DFT results

[r2SCAN, of the electrons alone, at long wavelengths] CsLuGaF7 in P4mm: index of refraction = 1.456, optical birefringence = 0.011
[r2SCAN] BeCN2 in I-4m2: magnetic moment = 0.0 μB/atom
[rev-vdW-DF2] monoclinic germanous chloride in P2_1/c: formation enthalpy = -0.9 eV atom⁻¹
[r2SCAN] cubic Cu2MgGe in Fm-3m: formation enthalpy = 0.0 eV atom⁻¹
[r2SCAN] tetragonal rubidium tantalate in P4mm: ρ = 6.44 g/cm3, E_coh per atom = 6.27 eV atom⁻¹
[r2SCAN] cubic AlPtGe in F-43m: solar absorptivity of a planar surface = 37 %, negative of the ratio of the real to the imaginary part of the permittivity at 633 nm = 0.54, R(633 nm) = 53 %, luminous transmittance in daylight (10 nm film) = 45 %
[HSE06] elpasolite Cs2NaBiF6 in Fm-3m: computed bandgap = 6.4 eV
[r2SCAN+rVV10] tetragonal InTlRb2F6 in I4/m: formation enthalpy = -2.8 eV atom⁻¹